DFT results

DFT-LDA predicts that the (11-20) surface of NaCrSe2 [R-3m] (7.4 Å slab) has a maximum local spin moment of 3.430 μ_B.

PW91 predicts that a two-dimensional crystal of CrBr3 has a maximum local spin moment of 3.144 μ_B.

Experimentally, FeBO3 (R-3c) has an ordered moment of 4.7 μB (for Fe, 77 K). DFT (PBE) predicts that calcite-type FeBO3 [R-3c] has a maximum local spin moment of 3.753 μ_B.

r2SCAN meta-GGA gives Nb2ZrTiO8 [I4/mmm] a maximum local spin moment of 0.779 μ_B.

DFT (PBEsol) gives the (100) surface of VGeO4 [Cmmm] (6.3 Å slab) a maximum local spin moment of 0.700 μ_B.

DFT (PBEsol) predicts that a neutral Sn vacancy in SnSiO4 [Cmmm] (biaxial ε∥ = -1.5% on (010) ≡ {110}_tet, 24 atoms/cell) has a maximum local spin moment of 0.619 μ_B.

r2SCAN+rVV10 gives VCrP2Se8 [C2] a maximum local spin moment of 2.883 μ_B.

RPBE gives TiNbO4 [P-42_1m] a maximum local spin moment of 0.451 μ_B.

optB88-vdW gives a two-dimensional crystal of MnPS3 [C2/m] (layer number N = 1) (remark: not the ground state) a maximum local spin moment of 4.471 μ_B.

r2SCAN meta-GGA predicts that EuAg2Au3 [P6/mmm] has a maximum local spin moment of 6.571 μ_B.

DFT (PBE) predicts that a two-dimensional crystal of CrMn2O6 has a maximum local spin moment of 2.804 μ_B.

r2SCAN meta-GGA gives a sheet of CrPS4 a maximum local spin moment of 3.005 μ_B.

DFT (PBE) gives CrFeO3 [R32] a maximum local spin moment of 3.689 μ_B.

Experimentally, CoFe (Pm-3m) has an ordered moment of 3.05 μB (ordered CsCl type, for Fe, approximate). DFT (PBEsol) predicts that B2 CoFe [Pm-3m] has a maximum local spin moment of 2.721 μ_B.

HSE06 hybrid DFT predicts that Na2Cu2TeO6 [C2/m] has a maximum local spin moment of 0.735 μ_B.

DFT (PBEsol) predicts that VNbO4 [Imm2] has a maximum local spin moment of 1.588 μ_B.